| Crystal | Symmetry | System | Functional | Remark | Result |
|---|---|---|---|---|---|
| amorphous SiO₂ slab bearing 4.1 OH per square nanometer of surface | - | band of the bend of CH bonded to two C and Hf (the 5th highest in wavenumber of 6 such; 2 modes per cell) at the reacting site after the step O-H* + O-Hf(C5H5)(NMe2)2* → (O)2Hf(C5H5)(NMe2)* + HNMe2 (earlier: HfCp(NMe2)3 binds at O-H and loses NMe2 as HNMe2), lateral cell size 1.5 nm² | rev-vdW-DF2 | such values missed their lab check in r2SCAN+rVV10; one small patch, and a learned potential made the glass; the product may have lower forms | harmonic vibrational frequency (intensity-weighted average) 891 cm-1 |
| diamond cubic Si | Fd-3m | Au on Si's site next to interstitial O, charge -1, Cs symmetry, local vibrational mode: the highest of 2, an asymmetric Si-O-Si stretch | RPBE at r²SCAN's lattice | - | harmonic mode frequency ω (64-site supercell, Brillouin zone sampled at one point) 1056 cm-1 |